At the r2SCAN on HSE06 geometries level, Si on Hf's site next to Sr on Hf's site in monoclinic HfO2 (space group P21/c) (charge -1, spin 1/2, about C1 symmetry, nucleus: O with 3 Hf at 2.05 to 2.12 Å, 2.68 Å from the atom with the most spin) (remark: this charge is never the stable one) shows a C_Q(¹⁷O) of -0.58 MHz and a Voronoi spin population of the atom of 0.021 electrons.
At the rev-vdW-DF2 level, the reaction ZrCp2Cl* → ZrCp2* + Cl* on Si-terminated ZrSi2(021) (axes c < a < b) (remark: this method missed its lab check) shows a forward activation barrier from the adsorbed reactant of 0.71 eV.
According to r2SCAN+rVV10, the band of the bend of OH bonded to Si (mixed with the motion of the slab's own bonds; the 3rd highest in wavenumber of 3 such; one mode per cell) at the reacting site before the step O-H* + SiMe2(NMe2)2 → O-SiMe(NMe2)2* + CH4 on amorphous SiO2 with 4.1 OH per nm² (1.5 nm² cell) (remark: such values missed their lab check in r2SCAN+rVV10; one small patch, and a learned potential made the glass; less sure, as it couples to atoms that were held) has a harmonic vibrational wavenumber ν̃ of 832 cm-1.
According to r²SCAN, an In atom (neighbours O at 2.09, 2.13, 2.16, 2.23, 2.26 and 2.51 Å; nearest metal Ga at 3.12 Å; 3.73 Å from the defect) at an O vacancy holding one H (charge 0; as H on metal; the missing O was bonded to 1 In, 1 Ga and 1 Zn; nearest metals Ga at 1.7 Å, Zn at 2.2 Å, In at 2.6 Å, Zn at 3.1 Å and Zn at 3.5 Å) in amorphous InGaZnO4 of low density (5.53 g/cm³) (remark: not checked against measurements; a learned potential made the glass; this method's Ga and In couplings were 30 to 70% too small in two measured radicals; the isotropic part lacks core polarization; this form is never the stable one in HSE06) has an A_iso(¹¹⁵In) of 54.9 MHz, a ¹¹⁵In HFCC (smallest-magnitude principal component) of 54.1 MHz, a ¹¹⁵In A-tensor principal value (middle by absolute value) of 54.4 MHz and an A_max(¹¹⁵In) (hyperfine principal value of largest magnitude) of 56.3 MHz.
According to rev-vdW-DF2, AlCpCl adsorbed on Al-terminated NiAl(100) (remark: this method missed its lab check; an adsorbate's ring lies on the surface, and has nearly left its metal) has a formation energy referenced to solid Al and gas-phase CH4, HCl and H2 of 2.23 eV.
At the HSE06 level, Ti replacing Ga in zinc-blende GaSb (space group F-43m) (net magnetization 1 μB (q = 0), 2 μB (q = -1)) (remark: from an extrapolated curve; such barriers missed their lab check, and real ones can be far lower) shows an E_b,p (classical, CC diagram, q = -1 before capture) of 0.86 eV.
At the harmonic transition-state theory on r2SCAN+rVV10//rev-vdW-DF2 level, the surface reaction HCOOH_ads → HCO_ads + OH_ads on Ru(0001) with a Cl precoverage of 5.9 × 10¹⁴ atoms/cm² (periodic surface cell of 1.02 square nanometres) (remark: the same calculation in rev-vdW-DF2 missed its lab check on clean surfaces' barriers; the barrier may be too high, as the path starts above the reactants' lowest state) shows a lg(k_fwd/s⁻¹) at 200 °C of 2.5, a lg(k_fwd/s⁻¹) at 300 °C of 4.2, a lg(k_fwd/s⁻¹) at 400 °C of 5.4 and a log10 k_b (s⁻¹ per site, unit coverages) at 300 °C of 5.4.
At the CCSD(T)//ωB97X-D3(BJ) level, the gas-phase protolysis SiH(CH3)3 + PH3 → CH3SiH(CH3)PH2 + CH4 (remark: the same calculation in ωB97M-V missed its lab check on activation energies) shows a ΔH‡(298 K) relative to separated reactants on the singlet surface of 283.6 kJ/mol.
According to r2SCAN+rVV10//rev-vdW-DF2, the surface reaction Al(CH3)3_ads → Al(CH3)2_ads + CH3_ads on Mo(321) with an Al precoverage of 5.4 × 10¹⁴ atoms/cm² (periodic surface cell of 1.11 square nanometres) (remark: the same calculation in rev-vdW-DF2 missed its lab check on clean surfaces' barriers; an adsorbed state may be short-lived; it may split as it lands; the barrier may be too low, as DFT didn't follow the whole path) has a forward activation barrier from the adsorbed reactant of 0.02 eV.
At the r2SCAN+rVV10 level, an isolated Pt atom on suspended defect-free single-layer 2H-WSe2, strained 6% biaxially in tension (remark: not checked against measurements) shows a permeation barrier across the sheet, referenced to the lowest-energy site of 1.30 eV.
At the binary-encounter-Bethe (BEB) theory on G0W0 levels//ωB97X-D3(BJ) level, gaseous ScBr (name: scandium monobromide) (remark: not checked against measurements; a ground state's spin is unsure) shows a total electron-impact ionization cross section at 8 eV of 0.452 Å², a total electron-impact ionization cross section at 10 eV of 1.13 Å², a total electron-impact ionization cross section at 12 eV of 2.46 Å², a total electron-impact ionization cross section at 15 eV of 4.42 Å², a total electron-impact ionization cross section at 20 eV of 6.63 Å² and a total electron-impact ionization cross section at 30 eV of 8.83 Å².
At the LDA level, polar Pca2₁ ZrO2 with cation-site fractions of 6.25% Ge and 6.25% Ti (zero stress, single Zr28Ge2Ti2O64 SQS, homogeneous polarization switching via Pbcm, O ions crossing the cation planes) (remark: not checked against measurements; the polar phase is strongly distorted) shows a switching barrier E_b of 119.8 meV per formula unit, an energy of the polarization-reversed state with respect to the starting state, for a fixed dopant arrangement of 1.0 meV per formula unit and a switched charge density along c divided by two (P_s) of 78.8 μC cm⁻².
At the r²SCAN level, Cr on Ga's site at the Ga core of the perfect 60° dislocation in GaAs (space group F-43m) (Burgers vector 1/2⟨110⟩, line along ⟨110⟩, glide plane (111), core structure: glide set, with a 5/7 ring and a single period, one defect per 16.0 Å of line) shows a nearest-neighbour distance of Cr in the bulk, charge state -1 of 2.46 angstrom, a Löwdin partial charge of Cr in the bulk for the -1 charge state of 0.86 e and a m_Hirshfeld(Cr) in the bulk, q = -1 of 3.57 Bohr magnetons.
According to optB88-vdW//rev-vdW-DF2, N(CH3)2* → CH3NCH2* + H* on O-precovered, Al-terminated Al3Ta(110) (8.6 O/nm²) (periodic surface cell of 1.4 square nanometres) (remark: the same calculation in rev-vdW-DF2 missed its lab check on clean surfaces' barriers; the surface itself rearranges; the layer rearranges into a lower form than its reference; the layer has a lower arrangement that the search missed; counts from the reactant's rearranged layer; the search may have missed a lower arrangement of the layer) has a forward activation barrier from the adsorbed reactant of 1.64 eV.
According to HSE06 on r2SCAN geometries, hexagonal wurtzite CdS (P6₃mc) containing 5.5×10²⁰ Ga per cm³ on Cd sites, 2.78% of them (neutral dopants in a periodic supercell, lattice constants fixed at the undoped r2SCAN+rVV10 values, without SOC) (remark: this method missed its lab check) has a BM shift (undoped host, RBA, same electron density n) of 1.106 eV, an electron optical mass (pristine host, rigid-band model, same carrier concentration) of 0.358 m_e and a bare plasma frequency ω_p of the pristine host under rigid-band n-type doping to the same carrier density of 1.46 eV.
At the LAK on r2SCAN geometries level, an In atom (bonded to 5 O and 1 H; to 6 O without the defect; 2.03 Å from the defect) at an O vacancy holding one H (charge +1; as H on metal; the missing O was bonded to 2 In and 1 Ga; nearest metals Ga at 1.9 Å, In at 2.1 Å, In at 2.4 Å, Ga at 3.0 Å and In at 3.1 Å) in amorphous In-Ga-O with In:Ga = 2:1 (remark: such values missed their lab check, which had only other elements; a learned potential made the glass) shows a ¹¹⁵In quadrupolar coupling constant C_Q of 180 MHz.